Computed values

Formula  Theory  Remark  Result
Zn grain-boundary diffusion in the (10-12)[1-210] symmetric tilt GB of HCP Ru  r2SCAN  this method missed its lab check  activation energy for diffusion along [1-210] (including any defect formation energy) 3.51 eV; activation energy for diffusion along [10-1-1] (including any defect formation energy) 3.87 eV
Pt_1 on clean RuO2(110)  transition-state theory on r2SCAN+rVV10 with rev-vdW-DF2's prefactor  this method missed its lab check on barriers; the slab's magnetism may be an artefact  adatom hop rate per path along the second-easiest diffusion direction at 25 °C 0.00019 s⁻¹; adatom hop rate per path along the second-easiest diffusion direction at 100 °C 0.33 s⁻¹; adatom hop rate per path along the second-easiest diffusion direction at 250 °C 1600 s⁻¹; adatom hop rate per path along the second-easiest diffusion direction at 400 °C 180000 s⁻¹